Computed values

Task: estimate the DFT (PBEsol) result for the (001) facet of AsHf [Cmcm] (4.4 Å film).
Answer: electron affinity 4.22 eV

Task: estimate the HISS result for the (100) surface of Si2CSn [Fmm2] (12.8 Å film).
Answer: electron affinity 3.83 eV

Task: estimate the HISS+SOC result for a sheet of Sn2PtSe6 [C2/m] (1 layer) (remark: doubtful: this k-mesh is coarse for a metal).
Answer: electron affinity 4.54 eV

Task: estimate the HSE12 result for the (100) facet of Al2S3 [C2/m] (7.4 Å film).
Answer: electron affinity 4.09 eV